Simulation summary

[r2SCAN+rVV10] Na3Zn2O4 [Pnnm, no. 58] (remark: the magnetic order is undecided): highest magnetic moment on any atom = 0.20 Bohr magnetons, net magnetization = 0.00 T, unsigned degree of spin polarisation at EF = 0.00 %, energy gain of the FM state over the most stable alternative spin configuration = -2 meV per magnetic atom
[DFT (r2SCAN)] NdLu2Ni9 [R-3m, no. 166] (remark: 4f moments left out): highest magnetic moment on any atom = 0.34 Bohr magnetons, net magnetization = 0.14 T, unsigned degree of spin polarisation at EF = 48 %, energy gain of the FM state over the most stable alternative spin configuration = 11 meV per magnetic atom
[r2SCAN+rVV10] Ta3MoS8 [Cm, no. 8]: highest magnetic moment on any atom = 0.32 Bohr magnetons, net magnetization = 0.00 T, unsigned degree of spin polarisation at EF = 0.00 %, energy gain of the FM state over the most stable alternative spin configuration = -33 meV per magnetic atom
[DFT (r2SCAN)] Sc3Al2B2 [Cmmm, no. 65]: highest magnetic moment on any atom = 0.18 Bohr magnetons, net magnetization = 0.00 T, unsigned degree of spin polarisation at EF = 0.00 %, energy gain of the FM state over the most stable alternative spin configuration = -6 meV per magnetic atom
[r2SCAN+U] Sr2GdCu3O7 [Pmmm, no. 47]: highest magnetic moment on any atom = 6.88 Bohr magnetons, net magnetization = 0.00 T, unsigned degree of spin polarisation at EF = 0.00 %, energy gain of the FM state over the most stable alternative spin configuration = -41 meV per magnetic atom
[DFT (r2SCAN)] Pd5Pt3 [R-3m, no. 166] (remark: the magnetic order is undecided): highest magnetic moment on any atom = 0.30 Bohr magnetons, net magnetization = 0.20 T, unsigned degree of spin polarisation at EF = 22 %, energy gain of the FM state over the most stable alternative spin configuration = 0.0 meV per magnetic atom
[r2SCAN+U] Co16GeO3(CO3)15 [R32]: highest magnetic moment on any atom = 2.65 Bohr magnetons, net magnetization = 0.00 T, energy gain of the FM state over the most stable alternative spin configuration = -8 meV per magnetic atom
[DFT (r2SCAN)] VMn2B4 [Immm, no. 71]: highest magnetic moment on any atom = 2.28 Bohr magnetons, net magnetization = 0.93 T, unsigned degree of spin polarisation at EF = 20 %, energy gain of the FM state over the most stable alternative spin configuration = 60 meV per magnetic atom
[r2SCAN+rVV10] Ag16In15TaTe24Se8 [P1, no. 1] (remark: the magnetic order is undecided): highest magnetic moment on any atom = 0.90 Bohr magnetons, net magnetization = 0.01 T, energy gain of the FM state over the most stable alternative spin configuration = 0.0 meV per magnetic atom
[r2SCAN+U] Ba(VO)2(PO4)2 [Cc, no. 9] (remark: the magnetic order is undecided): highest magnetic moment on any atom = 0.73 Bohr magnetons, net magnetization = 0.00 T, energy gain of the FM state over the most stable alternative spin configuration = -1 meV per magnetic atom
[DFT (r2SCAN)] Zn15FeHf16O48 [P1, no. 1] (remark: the magnetic order is undecided): highest magnetic moment on any atom = 3.32 Bohr magnetons, net magnetization = 0.05 T, energy gain of the FM state over the most stable alternative spin configuration = 0.0 meV per magnetic atom
[r2SCAN+rVV10] In2Cr3O8 [C2/m] (remark: the magnetic order is undecided): highest magnetic moment on any atom = 2.33 Bohr magnetons, net magnetization = 0.00 T, energy gain of the FM state over the most stable alternative spin configuration = -12 meV per magnetic atom
[optB88-vdW] MnTiSe4 [P2/m, no. 10]: highest magnetic moment on any atom = 2.72 Bohr magnetons, net magnetization = 0.00 T, unsigned degree of spin polarisation at EF = 0.00 %, energy gain of the FM state over the most stable alternative spin configuration = -19 meV per magnetic atom
[DFT (r2SCAN)] Hf15TcO32 [Cm] (remark: the magnetic order is undecided): highest magnetic moment on any atom = 1.66 Bohr magnetons, net magnetization = 0.07 T, energy gain of the FM state over the most stable alternative spin configuration = 0.0 meV per magnetic atom
[DFT (r2SCAN)] Gd3(BO3)2(OH)3 [Cc, no. 9] (remark: the magnetic order is undecided): highest magnetic moment on any atom = 6.90 Bohr magnetons, net magnetization = 0.48 T, energy gain of the FM state over the most stable alternative spin configuration = 0.0 meV per magnetic atom
[DFT (r2SCAN)] monoclinic Ce2Si2O7 (remark: the magnetic order is undecided): highest magnetic moment on any atom = 0.95 Bohr magnetons, net magnetization = 0.15 T, energy gain of the FM state over the most stable alternative spin configuration = 0.0 meV per magnetic atom
[hybrid DFT (HSE06)] LiMg6CrO8 [P4/mmm, no. 123]: highest magnetic moment on any atom = 2.42 Bohr magnetons, net magnetization = 0.00 T, energy gain of the FM state over the most stable alternative spin configuration = -38 meV per magnetic atom
[r2SCAN+rVV10] AgIn7Te4Se16 [I-4]: highest magnetic moment on any atom = 0.10 Bohr magnetons, net magnetization = 0.03 T, unsigned degree of spin polarisation at EF = 64 %
[r2SCAN+rVV10] MnGeTe3 [R-3, no. 148]: highest magnetic moment on any atom = 4.15 Bohr magnetons, net magnetization = 0.33 T, unsigned degree of spin polarisation at EF = 100 %, energy gain of the FM state over the most stable alternative spin configuration = 50 meV per magnetic atom
[r2SCAN0] Zn8GaTi7F48 [R-3, no. 148] (remark: the magnetic order is undecided): highest magnetic moment on any atom = 0.14 Bohr magnetons, net magnetization = 0.01 T
[DFT (r2SCAN)] CeNiCu [C2/m] (remark: the magnetic order is undecided): highest magnetic moment on any atom = 0.61 Bohr magnetons, net magnetization = 0.00 T, unsigned degree of spin polarisation at EF = 0.00 %, energy gain of the FM state over the most stable alternative spin configuration = -1 meV per magnetic atom
[r2SCAN+rVV10] Ga11TiSe30 [P1, no. 1]: highest magnetic moment on any atom = 0.77 Bohr magnetons, net magnetization = 0.00 T, energy gain of the FM state over the most stable alternative spin configuration = -1 meV per magnetic atom
[DFT (r2SCAN)] Np2Ni3P4 [P-4m2, no. 115]: highest magnetic moment on any atom = 3.51 Bohr magnetons, net magnetization = 0.00 T, unsigned degree of spin polarisation at EF = 0.00 %, energy gain of the FM state over the most stable alternative spin configuration = -130 meV per magnetic atom
[DFT (r2SCAN)] SmRh3B [Pm-3m, no. 221] (remark: 4f moments left out; the magnetic order is undecided): highest magnetic moment on any atom = 0.21 Bohr magnetons, net magnetization = 0.09 T, unsigned degree of spin polarisation at EF = 8 %, energy gain of the FM state over the most stable alternative spin configuration = 3 meV per magnetic atom